Computed values

Calculations on C on N's site next to C on N's site in BN (F-43m) (charge +1, spin 1/2, about C2v symmetry, nucleus: B with 3 N at 1.56 to 1.57 Å and 1 C at 1.57 Å, 1.57 Å from the atom with the most spin, mean of 4 alike) with DFT-HSE06 yield a CQ(¹¹B) of -1.02 MHz, an asymmetry parameter η of 0.12, a ∫(ρ↑ − ρ↓) dV over the atom's Voronoi cell of 0.003 electrons, a s contribution to the site's PAW-sphere spin magnetisation of -0.001 electrons and a p-orbital spin population in the atom's PAW sphere of 0.002 electrons.